Calculated properties

Q: What does DFT-PBEsol give for Bi2In2OS5 [No. 1] ((010) biaxial strain, ε∥ = -2.25%, ε⊥ = 0)?
A: The static dielectric constant ε0 is 32.1.